DFT results

## FeTi5N6 [C2/m, monoclinic]
DFT-r2SCAN results
saturation magnetisation μ_0M_s: 0.42 T
P(EF): -1 %

## CsKF3 [P21/m, monoclinic]
DFT-r2SCAN results
net magnetic moment μ: 0.20 μ_B/atom

## YAgW2O8 [P1]
DFT-r2SCAN results
formation energy relative to the convex hull: 45 meV atom⁻¹
cohesive energy: 6.23 eV atom⁻¹
mass density: 7.35 g/cm^3
energy of formation including the spin-orbit interaction: -2.417 eV atom⁻¹

## La3NiRu [Pmmn]
DFT-r2SCAN results
saturation magnetisation μ_0M_s: 0.047 T
P(EF): -2 %